An ordered monolayer of the alcohol C4H10O (R-OH → RO* + H*, R = butyl, H* on a surface anion) on rutile TiO₂, clean (110) surface was studied in optB88-vdW on rev-vdW-DF2 geometries (remark: this kind of calculation missed its lab check; sensitive to the slab's thickness; at one density or more, not every molecule is bonded to the surface; at one density or more, protons moved, so the layer isn't quite the equation's product), where its SAM packing density with the lowest energy per adsorbate (2.61 vs 3.49 vs 5.23) equals 3.49 molecules/nm².

An O atom (neighbours Zn at 1.82 Å (which has 3 O), Zn at 1.98 Å (4 O), Zn at 2.03 Å (4 O), Zn at 2.03 Å (4 O); 3.03 Å from the defect) at an O vacancy (charge +2; the missing O was bonded to 5 Zn; nearest metals Zn at 2.3 Å, Zn at 2.3 Å, Zn at 2.4 Å, Zn at 2.6 Å and Zn at 2.7 Å) in amorphous Ga-Zn oxide (Ga:Zn = 1:5) (1 eV broadening, energy scale calibrated to ZnO's measured peak) was studied in r2SCAN with a full core hole (remark: such values missed their lab check; a learned potential made the glass; includes a lasting rearrangement of the glass), where its O K-edge onset energy (σ = 0.25 Mb) equals 532.16 eV, its centroid energy of the O K-edge absorption spectrum between 528 and 548 eV equals 538.90 eV, its O K-edge XAS peak position (1st of 4 peaks) equals 534.4 eV, its O K-edge NEXAFS peak energy (2nd peak out of 4) equals 537.4 eV, its O K-edge absorption peak energy (3rd of 4 peaks) equals 540.1 eV and its O K-edge XAS peak position (4th of 4 peaks) equals 543.9 eV.

Carbon on the oxygen site next to phosphorus on the silicon site (C(O)–P(Si)) in low quartz (O₂Si) (total spin moment of 1 μB in the 0 charge state and 0 μB in the -1 charge state) was studied in DD-r2SCAN (remark: such values missed their lab check), where its vertical photoluminescence energy for electron capture at charge 0 equals 2.31 eV, its E_abs for electron photoemission to the conduction band from q = -1 (vertical) equals 4.87 eV, its Eem for hole capture at q = -1 (vertical, if radiative) equals 5.71 eV and its vertical valence-band-to-defect transition energy, initial charge 0 equals 8.27 eV.

Within PBE0-D3(BJ) on r2SCAN+rVV10 geometries, the reaction Si-O + HBr → Si-Br + H-O of one molecule with one Si-O bond in FSG (SiOF) with 7 at.% F (modeled as Si₃₆F₈O₆₈) (scission of a representative 1.62 Å bond, with 4 O around the attacked silicon and 2 Si subtending 150° at the leaving oxygen) (remark: the glass is a bond-switching model) is found to have a calculated electronic gap of the cell at k = 0 before the gas molecule enters of 8.47 eV, a calculated HOMO–LUMO gap of the reactant-complex cell at Γ of 7.27 eV, a calculated electronic gap of the cell at k = 0 in the transition state (TS) of 6.72 eV and a calculated supercell band gap at Γ in the product state of 7.22 eV.

Within harmonic transition-state theory on optB88-vdW//rev-vdW-DF2, CH₂CHCH* → CH₂CHC* + H* on Pt(111) (remark: the same calculation in rev-vdW-DF2 missed its lab check on barriers) is found to have a log₁₀ of the forward rate constant kf (s⁻¹) at 200 °C of 8.0, a log₁₀ of the forward rate constant kf (s⁻¹) at 300 °C of 8.9, a log₁₀ of the forward rate constant kf (s⁻¹) at 400 °C of 9.6 and a log10(k_rev/s⁻¹) at 300 °C, per site at unit coverages of 7.6.

Within r²SCAN, an O atom (bonded to 2 In and 1 Ga; to 3 In and 1 Ga without the defect; 2.14 Å from the defect) at an O vacancy (charge +2; the missing O was bonded to 2 In and 1 Ga; nearest metals Ga at 2.1 Å, In at 2.3 Å, In at 2.4 Å, In at 3.4 Å and In at 3.6 Å) in amorphous In-Ga oxide (In:Ga = 2:1) (remark: not checked against measurements; a learned potential made the glass; without the cell's charged background, about 0.2 eV higher per unit of positive charge; with the core hole its sign may differ) is found to have an initial-state oxygen 1s core-electron binding energy minus its mean value in the film without defects of 0.51 eV and an initial-state O 1s core-level shift (CLS) from the same atom's binding energy in the pristine structure of 0.51 eV.

Within r2SCAN+rVV10, a shorted capacitor of wurtzite Al0.86Sc0.14N (0001) between Ir(111) electrodes (8 cation planes thick, ordered alloy with zigzag chains of the rarer cation, fcc Ir strained to fit the film, abrupt single-domain model, at the interface that the polarization points away from) (remark: not checked against measurements) is found to have an areal number density of film N to electrode Ir contacts of 11.5 per nm², a minimum distance between N in the film and Ir in the electrode of 2.09 Å, an average N(film)–Ir(electrode) contact distance of 2.15 Å, an areal number density of film Sc to electrode Ir contacts of 6.6 per nm², a minimum distance between Sc in the film and Ir in the electrode of 2.64 Å and an average Sc(film)–Ir(electrode) contact distance of 3.31 Å.

the dissociation of adsorbed Mo(NH₂)I₄ into adsorbed Mo(NH)I₄ and H on Mo/N-terminated β-Mo₂N(001) was studied in harmonic transition-state theory on RPBE//rev-vdW-DF2 (remark: close to its periodic image, so may depend on the cell's size), where its log₁₀ of the forward rate constant kf (s⁻¹) at 200 °C equals 1.3, its log₁₀ of the forward rate constant kf (s⁻¹) at 300 °C equals 3.5 and its log₁₀ of the forward rate constant kf (s⁻¹) at 400 °C equals 5.0.

An O atom (in C11H10Co2O5; bonded to C, and to Ti of the surface; O-C 1.21 Å, O-surface Ti 2.08 Å) of the adsorbed product of the step CCTBA → CO* + C11H10Co2O5* (CCTBA dissociates at its Co-C bond) on clean (100) surface of TiN (areal coverage of 0.86 per square nanometer) was studied in r2SCAN ΔSCF on r2SCAN+rVV10 geometries (remark: its lab check passed, but had no case like this; the product may have lower forms), where its BE(O 1s) relative to the Fermi edge with single-line experimental calibration equals 532.39 eV.

Within r2SCAN+rVV10, the reaction H2O → OH* + H* (dissociative adsorption) on adsorbate-free RuO₂(110) (1.18 nm² surface cell) (remark: r2SCAN+rVV10's magnetism here may be an artefact) is found to have a qB(reacting Ru, TS) of 1.84 e and a qB(reacting H, TS) of 0.63 e.

Within binary-encounter-Bethe (BEB) theory on G0W0 levels//ωB97X-D3(BJ), gaseous pyrazine (remark: not checked against measurements) is found to have a Maxwellian EII rate coefficient at kT_e = 2 eV of 2.8e-16 m³/s, a Maxwellian EII rate coefficient at kT_e = 3 eV of 2.3e-15 m³/s, a Maxwellian EII rate coefficient at kT_e = 5 eV of 1.5e-14 m³/s and a Maxwellian EII rate coefficient at kT_e = 10 eV of 8.1e-14 m³/s.

a Si dangling bond (backed by two O and one Si) with added S near the interface of SiO2 on Si(001) (model 2) (0.9 Å deep in a-SiO₂, measured from interface 1) was studied in HSE06 (remark: one site in one model; the passivant also bonds to other atoms; its rebonding leaves an atom further out short of a bond; this method missed its lab check), where its A_iso(29Si) of the atom with the highest spin population, q = 0 equals -199.0 MHz.